When neutral V_{Y} (site 3 of 4) in orthorhombic MnY4Ge8 (#25) (26-atom simulation cell, with respect to the elemental phases) is calculated with DFT-PBEsol, the formation energy is 4.26 eV.
When a (10-11) slab of iron monostannide (around 8 angstroms thick, outermost tin swapped out for lead) is calculated with DFT-PBEsol, the density of electronic states g(E) within roughly 0.2 eV on either side of the Fermi level is 0.939 states/eV per atom, the spin polarisation near the Fermi level is -38.45 % and the maximum local spin moment is 2.380 Bohr magnetons.